First-principles data

crystal; symmetry; system; functional; remark; result; observed
Hf2MoPt; P4/mmm; -; HSE06; -; lowest q = 0 optical phonon frequency ν_opt (minus sign if imaginary) 72.84 1/cm; -
ordered Mg0.5Cd0.5PtO3; R3; using the MgZnPt2O6 cell parameters; r2SCAN; -; "lowest q = 0 optical phonon frequency ν_opt (minus sign if imaginary) 114.4 1/cm; one-third of the trace of the high-frequency dielectric tensor 8.821; zero-frequency electronic refractive index (directional average) 2.970"; -
MgLu2SiO6; I4/m; -; MACE-MPA-0 (machine-learned potential); -; lowest q = 0 optical phonon frequency ν_opt (minus sign if imaginary) -205.8 1/cm; -
scheelite-type silver pertechnetate; -; -; PBEsol; -; lowest q = 0 optical phonon frequency ν_opt (minus sign if imaginary) 69.76 1/cm; -
Hf2TiSe6; P-3m1; on the lattice of Hf2TiS6; HSE06+D3(BJ); -; lowest q = 0 optical phonon frequency ν_opt (minus sign if imaginary) 38.07 1/cm; -
ZrSn2S5Se; P3m1; -1.6% isotropic strain within the (0001) plane; HSE06+D3(BJ); -; lowest q = 0 optical phonon frequency ν_opt (minus sign if imaginary) 26.37 1/cm; -
ordered Ag2Si0.5Ge0.5S3; Cm; -; r2SCAN; -; lowest q = 0 optical phonon frequency ν_opt (minus sign if imaginary) 13.37 1/cm; -
CaGaH5; P21; -; HSE06; -; lowest q = 0 optical phonon frequency ν_opt (minus sign if imaginary) 65.36 1/cm; -
ordered Cd0.875Zn0.125Se; P3m1; -; Stillinger-Weber (force field); -; lowest q = 0 optical phonon frequency ν_opt (minus sign if imaginary) 24.69 1/cm; -
PbS; P21/m; at 3 GPa; LDA; -; lowest q = 0 optical phonon frequency ν_opt (minus sign if imaginary) 39.39 1/cm; -
ordered ZnSn0.5Si0.5As2; I-42m; -; PET-OMAD-S (machine-learned potential); -; lowest q = 0 optical phonon frequency ν_opt (minus sign if imaginary) 66.19 1/cm; -
Be3ZnS3Se; P3m1; -; PBEsol; -; lowest q = 0 optical phonon frequency ν_opt (minus sign if imaginary) 74.46 1/cm; -
monoclinic gallium sesquioxide; -; +2.4% isotropic strain within the (100) plane; PBEsol; -; "lowest q = 0 optical phonon frequency ν_opt (minus sign if imaginary) 103.6 1/cm; one-third of the trace of the high-frequency dielectric tensor 4.263; zero-frequency electronic refractive index (directional average) 2.065"; unstrained Ga2O3 (β, C2/m): electronic permittivity = 3.6, refractive index = 1.9 (approximate, near infrared)
Hf2Zr3NbN6; P-6m2; -; PET-OMAD-S (machine-learned potential); -; lowest q = 0 optical phonon frequency ν_opt (minus sign if imaginary) 66.73 1/cm; -
InGaAl2P4; R3m; -; PBEsol; -; "lowest q = 0 optical phonon frequency ν_opt (minus sign if imaginary) 56.11 1/cm; mean κ_lat (T = 300 K) 26.90 W/(m·K); lattice thermal conductivity perpendicular to the c axis at room temperature 33.65 W/(m·K); average lattice thermal conductivity of the isotopically pure crystal at room temperature 27.17 W/(m·K)"; -
A15 Cr3Pt; -; P = 3 GPa; HSE06; doubtful: the run may have ended in a false, metastable or unconverged electronic or spin state; lowest q = 0 optical phonon frequency ν_opt (minus sign if imaginary) -383.3 1/cm; -
ordered ZnS0.2Se0.6Te0.2; R3m; -; PET-OMAD-S (machine-learned potential); -; lowest q = 0 optical phonon frequency ν_opt (minus sign if imaginary) -34.22 1/cm; -
Fe7Ni; Im-3m; -; r2SCAN; -; lowest q = 0 optical phonon frequency ν_opt (minus sign if imaginary) 164.0 1/cm; -
ordered In0.6Ga0.4As0.2Sb0.8; R3m; -; r2SCAN; -; lowest q = 0 optical phonon frequency ν_opt (minus sign if imaginary) 28.12 1/cm; -
RuPt; P4/mmm; under +3.6% shear between [100] and [001]; PBEsol; -; lowest q = 0 optical phonon frequency ν_opt (minus sign if imaginary) 152.1 1/cm; -
ZrLiAg; P4/nmm; -; MACE-MPA-0 (machine-learned potential); -; lowest q = 0 optical phonon frequency ν_opt (minus sign if imaginary) 50.70 1/cm; -
caesium nitrate; Pmmn; -1% isotropic strain within the (100) plane; r2SCAN; -; "lowest q = 0 optical phonon frequency ν_opt (minus sign if imaginary) 43.50 1/cm; one-third of the trace of the high-frequency dielectric tensor 2.424; zero-frequency electronic refractive index (directional average) 1.557"; unstrained CsNO3 (hexagonal, P31): refractive index = 1.55
Cu2CdSiSe3Te; Cm; -; PET-OMat-S (machine-learned potential); -; lowest q = 0 optical phonon frequency ν_opt (minus sign if imaginary) 40.36 1/cm; -
Li5AgH4At2; C222; -; r2SCAN+D3(BJ)-ATM; -; "lowest q = 0 optical phonon frequency ν_opt (minus sign if imaginary) -163.8 1/cm; one-third of the trace of the high-frequency dielectric tensor 5.063; zero-frequency electronic refractive index (directional average) 2.250"; -
BeZn2S2Se; I-4m2; -; PBEsol; -; "lowest q = 0 optical phonon frequency ν_opt (minus sign if imaginary) 72.43 1/cm; one-third of the trace of the high-frequency dielectric tensor 6.251; zero-frequency electronic refractive index (directional average) 2.500; Δn (n_e − n_o) 0.007"; -
SnHgS2; P3m1; ε = +1.5% along [11-20], all other strain components zero; r2SCAN; doubtful: it relaxed to a cell whose proportions differ from the given one's by over 8%; lowest q = 0 optical phonon frequency ν_opt (minus sign if imaginary) 14.23 1/cm; -
MnRhF6; R-3; using the CoRhF6 cell parameters; r2SCAN; doubtful: the run may have ended in a false, metastable or unconverged electronic or spin state; lowest q = 0 optical phonon frequency ν_opt (minus sign if imaginary) -1318 1/cm; -
VNi2Ag; P4/mmm; -; PET-OMat-S (machine-learned potential); -; lowest q = 0 optical phonon frequency ν_opt (minus sign if imaginary) 100.5 1/cm; -
InGa5P4As2; P3m1; using the InAl5P4As2 cell parameters; PBEsol; -; lowest q = 0 optical phonon frequency ν_opt (minus sign if imaginary) 35.95 1/cm; -
Sc2PN; P4/mmm; P = 4.5 GPa; HSE06; -; lowest q = 0 optical phonon frequency ν_opt (minus sign if imaginary) -184.9 1/cm; -
ordered AlAs0.75Sb0.25; P3m1; -; r2SCAN; -; "lowest q = 0 optical phonon frequency ν_opt (minus sign if imaginary) 50.49 1/cm; mean κ_lat (T = 300 K) 44.69 W/(m·K); lattice thermal conductivity perpendicular to the c axis at room temperature 51.89 W/(m·K); average lattice thermal conductivity of the isotopically pure crystal at room temperature 45.24 W/(m·K)"; -
Mg2PbS3; P-3m1; -; PET-OMat-S (machine-learned potential); -; lowest q = 0 optical phonon frequency ν_opt (minus sign if imaginary) 67.67 1/cm; -